At the DFT (r2SCAN) level, Ta3Mn3Co3AlGa2 [Imm2] shows an average distance from Al to its 8 nearest neighbors of 2.543 Å.
At the DFT (r2SCAN) level, Ru4NiAl5 [C2/m] shows an average distance from Al to its 8 nearest neighbors of 2.564 Å.